First-principles data

Compound, System, Theory, Remark, Result
clean Ru(0001), "trichloro(cyclopentadienyl)hafnium adsorbed on a full inhibitor layer of acetylacetone (enol) (bound by Hacac → C5H7O2* + ½ H2; 2.5 per nm²), 1.57 nm² of surface per supercell", r2SCAN+rVV10, -, smallest separation between an Cl atom of the molecule and an H atom of an inhibitor 2.77 Å; vertical distance of the precursor's Hf above the undisturbed layer's highest heavy atom 0.3 Å; Bader charge of the adsorbate 0.00 e
"H transfer from adsorbed HCHO to the surface, leaving adsorbed HCO, on Ir(111) already bearing 1.9 MeCp ligands per square nanometer", slab area 1.61 × 10⁻¹⁴ cm² per cell, rev-vdW-DF2, this method missed its lab check on clean surfaces' barriers; any barrier to entering the layer is left out; the saddle is mainly another motion than the bond's breaking, saddle-point energy with respect to the gaseous reactant -0.85 eV